DFT-r2SCAN predicts that CeNiC2 [Amm2, no. 38] has a Young's modulus of elasticity of 213 GPa.

DFT-HSE06 predicts that Sr3AlAs3 [Cmce] has a Young's modulus of elasticity of 63.4 GPa, a rigidity modulus of 25 GPa, a B of 46 GPa and a universal elastic anisotropy index A^U of 0.11.

DFT-HSE06 gives MgZn7Se8 [F-43m, no. 216] a Young's modulus of elasticity of 70.3 GPa, a rigidity modulus of 27 GPa and a B of 60 GPa.

DFT-HSE06 predicts that Cu2ZnSiSe4 [Pmn2_1, no. 31] has a Young's modulus of elasticity of 76.7 GPa, a rigidity modulus of 29 GPa, a B of 65 GPa and a universal elastic anisotropy index A^U of 0.23.